Computed values

| Compound | Symmetry | Method | Mean atomic volume [Å³ per atom] |
|---|---|---|---|
| Zr₂Pd₂LiAg | Amm2, #38 | PET-OMat-S (machine-learned potential) | 18 |